PbSnSe2 [R-3m], Sb substituting for Sn, 1 in 7 / DFT (PBE) / lattice parameter along the a axis 4.342 Å / lattice parameter c 21.39 Å / mean dopant–neighbour distance over the 6 closest atoms 2.939 Å / per-atom volume change ΔV/V0 0.746 %
TiNbRu2 [Fm-3m], (110) surface, 8.7 Å film / SevenNet-0 (machine-learned potential) / E_surf 1.3 J/m^2
Al7P3Sb3As [No. 1] / vdW-DF-cx (remark: doubtful: it includes the strain energy of another functional's geometry) / formation energy per atom -0.4 eV atom⁻¹
zinc blende BeS / r2SCAN meta-GGA / ω_max(Γ) of the simulation cell 664.4 cm⁻¹
cubic spinel Ge3N4, S on the N site, 1 in 16 / TPSS (remark: doubtful: it includes the strain energy of another functional's geometry) / substitutional energy 2.1 eV
Cr2MoO9 [Cmmm] / DFT (PBEsol) / volume per atom 13 Å3/atom
ZnSiPAs [No. 160] / rev-vdW-DF2 / lattice parameter along the a axis 3.883 Å / lattice parameter c 18.99 Å
ordered In1.5Al0.5O3 [No. 146] / DFT (PBE) (remark: doubtful: it includes the strain energy of another functional's geometry) / formation energy per atom -1.8 eV atom⁻¹